Computed values

At the HSE level, 87R-SiC (+1.5% [1-100] uniaxial strain) shows a calculated E_gap of 2.8 eV. As measured, unstrained SiC (6H, P63mc) has a band gap of 3.02 eV (indirect). According to HSE, Sr2MgNbO6 [C2/m] has a calculated E_gap of 0.0 eV. At the r2SCAN-L level, monoclinic Zr4Pt2NiPd [Pm] shows a calculated E_gap of 0.0 eV. According to r²SCAN, tetragonal W3Mo4 [I4/mmm] has a calculated E_gap of 0.0 eV. At the GGA-PBEsol level, orthorhombic Ta2W3N5 [Amm2] (+2% (001) biaxial strain) shows a calculated E_gap of 0.0 eV. At the r2SCAN+rVV10 level, monoclinic La4GeAsTe2 [P2/m] shows a calculated E_gap of 0.0 eV. At the HSE level, tetragonal Pd4Ir4Si3Ge [I4mm] shows a calculated E_gap of 0.0 eV. According to GW (G₀W₀@r2SCAN), Sb2Te3 [P-3m1] (+2% uniaxial strain along [1-100]) (remark: doubtful) has a calculated E_gap of 0.5 eV. Experimentally, Sb2Te3 (phase not stated) has a band gap of 0.3 eV (approximate value, p-type). According to GGA-PBEsol, tetragonal Fe2Pd9Bi [I4/mmm] (56% unlike-species pairs, I4/mmm ordering) has a calculated E_gap of 0.0 eV. According to rVV10, monoclinic Ti2TaS6 [C2/m] has a calculated E_gap of 0.0 eV. According to r2SCANh, AuGaGeSe4 [I-4] has a calculated E_gap of 1.6 eV. According to HSE06+D3(BJ), orthorhombic P [Immm] (external pressure of 4 GPa) has a calculated E_gap of 0.0 eV. When P (A17, Cmce) at ambient pressure is measured, the band gap is 0.3 eV. According to PBEsol+DMFT, orthorhombic Co3Ni3GeSi5 [Pmm2] (-1% (001) biaxial strain) has a calculated E_gap of 0.0 eV. At the LDA level, orthorhombic ordered ZnS0.25Se0.75 [Pmn21] shows a calculated E_gap of 1.2 eV. According to GGA-PBEsol, monoclinic Ca2Ti2SnO8 [C2/m] (-3% [001] uniaxial strain) has a calculated E_gap of 3.1 eV. According to mBJ, θ-Al2O3 [C2/m] (+1.2% [100] uniaxial strain) has a calculated E_gap of 6.6 eV. In the lab, unstrained Al2O3 (θ, C2/m) shows a band gap of 7.4 eV.